First-principles data

Compound	Space group	Method	Calculated band gap [eV]
K2 La1 O6 Ru1	No. 225	LDA	0.00
BiAs3S6	Pmc21	HSE06+D3(BJ)	1.65